Simulation summary

Q: What does DFT-PBE give for monoclinic Al₁₂As₉SbP₂ (#6) (+2.4% (010) biaxial strain) (remark: doubtful)?
A: The electron effective mass is 0.17 m_0.